Q: What does DFT-r2SCAN give for the (10-11) YAg2Zn3 surface (space group P6/mmm, #191) (half a plane of Zn termination above Ag)?
A: The vertical relaxation of surface zinc (negative towards the centre of the slab) is -0.19 Å.

Task: estimate the r²SCAN+rVV10 result for the (010) RbAgUS3 surface (space group Cmcm, #63) (Rb termination above 2 S).
Answer: vertical relaxation of surface rubidium (negative towards the centre of the slab) -0.36 Å